formula; space group; case; functional; result
tetragonal Ni₃Pt₃Fe₂; P4mm; uniaxially strained by -1% along [001]; AM05; total magnetic moment per atom 1.1 μB/atom
Ti₃HfSe₆S₂; -; two-dimensional structure, in the HfSn₃Se₆S₂ lattice; LDA; electron affinity (EA) 5.7 eV